According to HSEsol, a neutral missing oxygen atom (v_{O}) in TiMn2O6 (P-31m) (27 atoms per supercell) (remark: not the ground state) has a computed widest band gap in the vicinity of the Fermi level of 2.033 eV, a computed electronic gap between occupied and empty levels of 2.033 eV, a net spin magnetization integrated over the cell of 20 μ_B and a highest spin moment of any atom of 3.335 μ_B.